First-principles data

fluorinated monoclinic ZrO2(001), with 7.5 bridging F per nm² / r2SCAN ΔSCF on r2SCAN+rVV10 geometries (remark: its lab check passed, but had no case like this) / BE(O 1s) relative to E_vac for interior atoms ~5 Å beneath the surface (single-line experimental calibration) 536.13 eV
(101) surface of α-cristobalite SiO2 with a single-silanol density of 4.9 nm⁻², surface O atom (bonded to H and Si, and to Hf of the adsorbate; 0.1 Å above the adsorbate-free surface's top heavy atom) beside the adsorbed product of the step O-Hf(C5H5)(NMe2)2* + H → O-Hf(C5H5)(NMe2)* + HNMe2 (earlier: HfCp(NMe2)3 binds at O-H and loses NMe2 as HNMe2), surface concentration Γ = 0.61 nm⁻² / PBEsol ΔSCF on r2SCAN+rVV10 geometries (remark: its lab check passed, but had no case like this; the product may have lower forms; less sure, as electrons probably drifted into a level that the hole pulls down) / oxygen 1s ionisation energy referred to the adsorbate-free surface's vacuum level after calibration against a single measured line 538.98 eV / O 1s relative binding energy (substrate line set to zero) 1.04 eV
amorphous Al2O3 with 7.2 OH groups/nm², O atom (bonded to C, and to Al of the surface) of intact adsorbed HCHO, surface concentration Γ = 0.90 nm⁻² / HSE06 ΔSCF on r2SCAN+rVV10 geometries (remark: one small patch, and a learned potential made the glass; the surface is metastable, as it has a lower form; at best metastable, as a reacted form is lower; less sure, as electrons probably drifted into a level that the hole pulls down) / oxygen 1s ionisation energy referred to the adsorbate-free surface's vacuum level after calibration against a single measured line 539.36 eV / O 1s relative binding energy (substrate line set to zero) 3.37 eV
hydroxylated monoclinic HfO2(-111) surface (2.3 terminal OH/nm², 2.3 bridging OH/nm²), O atom (in Cl3MoO; bonded to Mo) of the adsorbed product of the step O-H* + MoOCl4 → O-MoOCl3* + HCl, surface concentration Γ = 0.76 nm⁻² / r2SCAN ΔSCF on r2SCAN+rVV10 geometries (remark: its lab check passed, but had no case like this; the product may have lower forms; less sure, as electrons probably drifted into a level that the hole pulls down) / oxygen 1s ionisation energy referred to the adsorbate-free surface's vacuum level after calibration against a single measured line 536.11 eV / O 1s relative binding energy (substrate line set to zero) 0.91 eV / O 1s core-level shift from the substrate line (final-state part only) -0.37 eV